Calculated properties

PET-OMAD-S (machine-learned potential) run on Zn2Hg4STe5 (P3m1) finished: formation energy from the elements = -0.2 eV atom⁻¹
r2SCAN run on ScNi2B2 (C2/c) finished: formation energy from the elements = -0.6 eV atom⁻¹
LDA run on ScBi3S6 (R-3) finished: formation energy from the elements = -0.8 eV atom⁻¹
WC run on Ti6GaSi (P-6m2) (remark: doubtful: it includes the strain energy of another functional's geometry) finished: formation energy from the elements = -0.4 eV atom⁻¹
PBEsol run on ilmenite-type MgGeO3 finished: formation energy from the elements = -2.3 eV atom⁻¹ [measured: MgGeO3 (phase not stated): formation enthalpy = -1208.3 kJ/mol, or -2.5046 eV/atom (298 K)]
r2SCAN+SOC run on CuInPd (P21/m) finished: formation energy from the elements = -0.3 eV atom⁻¹
r2SCAN run on MgCuN (P4_2/mmc) (remark: doubtful) finished: formation energy from the elements = -0.4 eV atom⁻¹
PBEsol run on AlGa3NAs3 (Pm) finished: formation energy from the elements = -0.3 eV atom⁻¹
r2SCAN run on Ba2NbS2Se2 (I4/mmm) finished: formation energy from the elements = -1.9 eV atom⁻¹
SevenNet-0 (machine-learned potential) run on Pt8Ni2ZnHg (I4/mmm) finished: formation energy from the elements = 0.0 eV atom⁻¹
r2SCAN+SOC run on Mg2CuSi2 (P4/mbm) finished: formation energy from the elements = 0.0 eV atom⁻¹
SOGGA run on Ti2AuB2 (Cmmm) finished: formation energy from the elements = -0.8 eV atom⁻¹
PET-MAD-S 1.6 (machine-learned potential) run on CuGaSiSe4 (I-4) finished: formation energy from the elements = -0.6 eV atom⁻¹
rSCAN run on Sr2ZrPbO6 (P2_1/c) (remark: doubtful: it includes the strain energy of another functional's geometry) finished: formation energy from the elements = -2.8 eV atom⁻¹
LDA run on AgCuAl2S4 (I-42m) finished: formation energy from the elements = -0.9 eV atom⁻¹
SG4 run on KTlI2 (R3m) finished: formation energy from the elements = -1.1 eV atom⁻¹